[r2SCAN meta-GGA] rhombohedral Ni3CoGeSi3 (R3), Sn at the Ge position, 1 out of 4: lattice constant a = 6.358 Å, lattice constant c = 7.890 Å, mean distance from the doped site to its 13 nearest neighbours = 2.666 Å, change in volume per atom = 2.009 %
[r2SCAN+D3(BJ)] hexagonal Ga3InTe4 (P63mc), Zn at the Ga position (site 1 of 3), 1 out of 18: lattice constant a = 4.137 Å, lattice constant c = 33.94 Å, mean distance from the doped site to its 4 nearest neighbours = 2.628 Å, change in volume per atom = -0.915 %
[HSE06 hybrid DFT] orthorhombic VCu2RbS4 (Ama2), Tl at the Rb position, 1 out of 4: lattice constant a = 7.506 Å, lattice constant b = 18.53 Å, lattice constant c = 5.442 Å, mean distance from the doped site to its 19 nearest neighbours = 3.929 Å, change in volume per atom = -0.618 %
[r2SCAN meta-GGA] tetragonal ScY2As2 (P4/mbm), Sb at the As position, 1 out of 12: lattice constant a = 7.587 Å, lattice constant c = 4.009 Å, mean distance from the doped site to its 9 nearest neighbours = 3.073 Å, change in volume per atom = 1.488 %